First-principles data

formula, symmetry, system, experimental value, theory, remark, electron affinity χ [eV]
Bi3SbSe2Te4, "Cm, #8", "two-dimensional structure, number of layers: 1", -, PBEsol+D3(BJ), doubtful, 5.10
orthorhombic ZnSiN2, "Pna21, #33", "(010) facet, 12.5 Å thick layer", -, PBEsol, -, 3.53
β-Si3N4, -, "(0001) facet, 4.4 Å thick layer", Si3N4 (amorphous): electron affinity 2 eV, PBEsol, -, 4.60
β-GaS, P63/mmc, "sheet, 2 layers", -, PBE+D3(BJ), -, 3.87
W2Se3Te, Pmc21, "sheet, 2 layers", -, r2SCAN, doubtful, 4.22
wurtzite MgO, "P63mc, #186", "(11-20) facet, 9.9 Å thick layer", MgO (Fm-3m): electron affinity 1.2 eV, rev-vdW-DF2, -, 2.81
SnHf2S6, -, two-dimensional structure, -, HSE06, -, 5.13
HfSSe, -, "neutral vacancy on the Hf sublattice in a sheet, 36-atom host supercell", -, HSE06, -, 6.34
ZnCaF4, "Cmmm, #65", "(010) facet, 3.5 Å thick layer", -, PBE0@PBE, -, 2.21
Al3NPSb, "Cm, #8", "(010) facet, 7.3 Å thick layer", -, PBEsol, -, 4.04
2H-GaP, -, "(10-10) facet, 6.7 Å thick layer", "GaP (cubic, F-43m): electron affinity 4 eV", HSE06@PBE, -, 3.51
Al2AsSb, R3m, "(11-20) surface, 8.4 Å film", -, r2SCAN+rVV10, -, 4.15
ordered SnS0.5Se0.5, "R-3m, #166", "(11-20) facet, 8.4 Å thick layer", -, PBE, -, 3.67
SnSSe, "P3m1, #156", "two-dimensional structure, 4 layers thick", -, PBE+D3, -, 5.56
ordered W0.5Mo0.5N, "P3m1, #156", "(11-20) facet, 5.9 Å thick layer", -, PBE, -, 4.06
Ge2N2O, Imm2, "(110) surface, 8.8 Å film", -, HSE06@PBE, -, 4.82